Within PBEsol, Ti4MoAl [P4/mmm] is found to have a formation energy per atom of -0.16 eV per atom.